1. 2H-MoS2 [P63/mmc], Nb_Mo, 2H polytype, at the measured lattice, charge -1, atom: Mo with 6 S at 2.40 to 2.41 Å, 3.2 Å from the defect: r²SCAN ΔSCF (remark: such values missed their lab check, which had only other elements) Mo 3d core-level shift relative to the perfect crystal -0.49 eV, initial-state term of ΔE_B(Mo 3d) (defective minus perfect crystal) -0.49 eV, screening contribution to the Mo 3d binding-energy shift with respect to the pristine crystal 0.00 eV